DFT-r2SCAN predicts that Co2PdZn2 (space group I4/mmm) has an E_form of -0.22 eV/atom.
DFT-r2SCAN predicts that YHfGe2N5 (space group P3m1) has an E_form of -0.89 eV/atom.
DFT-r2SCAN gives BeBH4 (space group C2/m) an E_form of -0.05 eV/atom.
DFT-r2SCAN predicts that InTaF3 (space group R-3) has an E_form of -2.40 eV/atom.
r²SCAN+rVV10 gives ScMnInBi3 (space group P4/nmm) an E_form of -0.17 eV/atom.
DFT-r2SCAN predicts that CaCu3O4 (space group Pm-3n) has an E_form of -1.40 eV/atom.
r²SCAN+rVV10 predicts that NbVO4F2 (space group P1) has an E_form of -2.87 eV/atom.
DFT-r2SCAN predicts that MgMoCo (space group Pm) has an E_form of 0.09 eV/atom.